Calculated properties

DFT (r2SCAN) predicts that the (0001) facet of Ba3MnN3 (P63/m) (d_slab = 13.6 Å) has a work function Φ of 2.44 eV. hybrid DFT (HSE06) predicts that a neutral Te-on-Pb antisite in PbCdSn2Te4 (P2/m) (32-atom supercell, referenced to the pure elements) (remark: doubtful: it includes the strain energy of another functional's geometry) has a formation enthalpy of 1.70 eV. DFT (r2SCAN) predicts that the (001) facet of Na3Ca2BiO6 (Fddd) (d_slab = 10.0 Å) has an electron affinity (EA) of 2.25 eV. N12 predicts that the (100) facet of NiAuSn3 (P21/c) (d_slab = 13.1 Å) has a theoretical band-gap energy of 0.00 eV. DFT-PBEsol predicts that the (001) facet of Zr4TaN4 (I4/m) (d_slab = 9.2 Å) has a DOS within ~0.2 eV of E_F of 0.367 states/eV per atom. DFT-PBEsol gives Ti6N5 (C2/m) a DOS within ~0.4 eV of E_F of 0.404 states/eV per atom, a Voigt–Reuss–Hill shear modulus of 163.2 GPa, a modulus of elasticity (Hill average) of 401.9 GPa, a Poisson's ratio ν_H in the Hill approximation of 0.232, a longitudinal sound velocity v_l (polycrystalline) of 9.361 km s⁻¹ and an isotropic aggregate V_S of 5.533 km s⁻¹. DFT (r2SCAN) gives Y2RhSn (P21/m) an E_form of -0.88 eV atom⁻¹. DFT-PBEsol predicts that the (010) facet of hafnia (HfO2) (Pbcn) (d_slab = 11.4 Å) has an ionization energy of 7.00 eV. PET-MAD-S 1.6 (machine-learned potential) gives the (010) facet of tribarium tungstate (Ba3WO6) (C2/m) (d_slab = 6.1 Å) a surface energy of 0.67 J m-2. LDA+U gives F incorporated on the Cl sublattice (3-fold site) in Na2Mn3Cl8 (R-3m) (site fraction 1/16) a total magnetization of the cell of 30 μB and a largest atomic spin magnetic moment of 4.592 μB. DFT-PBEsol predicts that Sn incorporated on the Al sublattice in L12 Pt3Al (site fraction 1/8) has a DOS within ~0.4 eV of E_F of 0.563 states/eV per atom. BLYP predicts that the (100) surface of YbCuAs2 (P4/nmm) (9.7 Å film) has a work function Φ of 3.90 eV. SevenNet-0 (machine-learned potential) predicts that the neutral N vacancy in Al8NP7 (P-4m2) (64-atom supercell, referenced to the pure elements) has a formation enthalpy of 3.63 eV. PET-OMat-S (machine-learned potential) predicts that Mg2Pb4Se5I (P3m1) (large pair separation) (remark: doubtful: the cells may differ in a second way, such as a distortion that only some of them made, so their differences needn't come from the stated change) has a pair interaction energy E_int (negative values indicate attraction) of 0.659 eV. hybrid DFT (HSE06) gives Ru incorporated on the Rh sublattice in RhTe6I3 (R-3c) (site fraction 1/4) (remark: doubtful: it includes the strain energy of another functional's geometry) an energy of substitution of 1.45 eV. DFT (r2SCAN) gives Sc6AsSe5 (C2/m) a unit-cell parameter a of 6.706 Å, a lattice constant b of 11.63 Å, a cell length c of 6.710 Å, a density ρ of 4.977 g cm⁻³, an average nearest-neighbor distance of 2.678 Å and an average nearest-neighbor distance around As (CN = 6) of 2.635 Å. SevenNet-0 (machine-learned potential) predicts that the neutral Ru vacancy in Sr2TiRuO6 (Fm-3m) (40-atom supercell, referenced to the pure elements) has a formation enthalpy of 3.57 eV. PET-OMat-S (machine-learned potential) predicts that the (010) facet of ordered In0.8Al0.2P0.4Sb0.6 (Imm2) (d_slab = 6.6 Å) has a surface energy of 0.47 J m-2. hybrid DFT (HSE06) predicts that Ga incorporated on the B sublattice in KBPO4F (Cc) (site fraction 1/6) has a theoretical largest energy gap near the Fermi level of 7.327 eV and a theoretical energy gap between occupied and unoccupied states of 7.327 eV. DFT (r2SCAN) predicts that WNi2Ru2 (C2/m) has an E_form of 0.04 eV atom⁻¹. PET-OMat-S (machine-learned potential) predicts that Pd8CdGa3 (P1) has a compression modulus of 128 GPa. vdW-DF2 gives Ge incorporated on the Ga sublattice in Ti4GaC2S (P-6m2) (site fraction 1/4) a DOS within ~0.4 eV of E_F of 0.355 states/eV per atom. BEEF-vdW predicts that Ni3Ag6Sb2 (C2/m) has a theoretical band-gap energy of 0.00 eV. DFT-PBEsol gives Ni2AuSn2 (P3m1) a DOS within ~0.2 eV of E_F of 0.404 states/eV per atom, a Voigt–Reuss–Hill shear modulus of 42.69 GPa, a modulus of elasticity (Hill average) of 115.8 GPa, a single-crystal elastic constant C11 of 192.4 GPa, a single-crystal elastic constant C12 of 120.3 GPa and a single-crystal elastic constant C13 of 87.64 GPa.